Calculated properties

r2SCAN with spin–orbit coupling run on InAg₂BSe₄ [I4̄], negative charge carriers (e⁻) finished: thermopower at 300 K for a doping level of 1e+18 cm⁻³ = -224 uV/K, thermopower at 300 K for a doping level of 1e+19 cm⁻³ = -78 uV/K, thermopower at 300 K for a doping level of 1e+20 cm⁻³ = -22 uV/K
HSE06 with spin–orbit coupling run on CdZn3O4 [Pmn21], electrons finished: thermopower at 300 K for a doping level of 1e+18 cm⁻³ = -304 uV/K, thermopower at 300 K for a doping level of 1e+19 cm⁻³ = -130 uV/K, thermopower at 300 K for a doping level of 1e+20 cm⁻³ = -34 uV/K